Formula	Symmetry	Functional	Volumetric mass density [g/cm^3]	Mean NN distance [Å]	a-axis lattice constant [Å]	Average Cu-site bond length (first coordination sphere) [Å]
Cu$_6$Zn$_2$N	Fm$\bar{3}$m, No. 225	r2SCAN	8.325	2.105	7.487	1.950